Calculated properties

BaNd<sub>2</sub>O<sub>5</sub>Pt (space group #127) / r2SCAN / barium electric field gradient (V<sub>zz</sub>) -5.20 ×10²¹ V/m² / quadrupole asymmetry parameter for barium 0.00 / abs(C<sub>Q</sub>) for Ba 29.7 MHz / highest pure quadrupole resonance frequency of barium 14.8 MHz
Na2CeCu2Se4 (space group C2/m) / r2SCAN / average Bader charge of Na 0.87 e / average Bader charge of Ce 1.79 e / average Bader charge of Cu 0.35 e / average Bader charge of Se -1.06 e
C<sub>14</sub>H<sub>18</sub>CuIN<sub>4</sub>S<sub>2</sub> (space group #15) / r2SCAN+rVV10 / mean atomic volume 10.4 Å^3/atom
Bi<sub>2</sub>Ga<sub>3</sub> (space group #167) / r2SCAN+rVV10 / abs(C<sub>Q</sub>) for Bi 253 MHz / highest pure quadrupole resonance frequency of bismuth 42.2 MHz
Tl3InNp2Se6 (space group C2/m) / r2SCAN+rVV10 / N(E<sub>F</sub>) including spin-orbit coupling 0.10 per eV per atom
NpO<sub>12</sub>Tl<sub>2</sub>W<sub>3</sub> (space group #166) / r2SCAN / magnetization M 0.17 μB per atom
HoCuS2 (space group Pnma) / r2SCAN shifted to the HSE06 gap / real part of the refractive index for E ∥ a at 589 nm 2.67 / refractive index n<sub>b</sub> at 589 nm 2.84 / RI at 589 nm (along c) 2.85
MgNiCo2O6 (space group P-1) / r2SCAN / paramagnetic Curie temperature θ<sub>p</sub> -186 K